Calculations on Li₂AgHF₂ (P3̄m1, #164) with PET-MAD-S 1.6 (machine-learned potential) yield a wavenumber of the lowest-lying optical phonon at the Brillouin zone centre (negative if imaginary) of 75.31 cm⁻¹. With GGA-PBEsol, we obtain for titanium(IV) oxide (TiO₂) (P3₂21, #154) ((0001) biaxial strain, ε = +0.75%) an ε_⊥ (normal to the (0001) plane) of -0.999 %.